DFT results

Ag1 Fe2 O4 (P-1) | r2SCAN | ΔH_f -1.16 eV/atom
Co2 O4 Ru1 (Imma) | r2SCAN | ΔH_f -1.16 eV/atom
Ag1 As2 Cl1 Cs2 Sn1 (I-4m2) | r2SCAN | ΔH_f -0.82 eV/atom
Be1 Cr1 Fe1 O4 (Pnma) | r2SCAN | ΔH_f -2.28 eV/atom
H4 Sc1 V1 (P6_3/mmc) | r2SCAN | ΔH_f -0.40 eV/atom
N3 Nb4 Y1 (R-3m) | r2SCAN | ΔH_f -1.15 eV/atom
BaThO3 (Cmcm) | r2SCAN | ΔH_f -3.54 eV/atom
Gd2 O3 (Pnma) | r2SCAN | ΔH_f -3.64 eV/atom; vs experiment: Gd2 O3 (body-centred cubic, Ia-3): formation enthalpy -433.9 kcal/mol (298.15 K)
Fe1 S6 Ta3 (P6_322) | r2SCAN | ΔH_f -1.16 eV/atom
NaBa2InO2(O2)2 (C2) | r2SCAN | ΔH_f -1.87 eV/atom
Au2 In1 Mg1 (Fm-3m) | r2SCAN | ΔH_f -0.41 eV/atom
Ba1 Sr1 Te2 (R-3m) | PBE | ΔH_f -1.78 eV/atom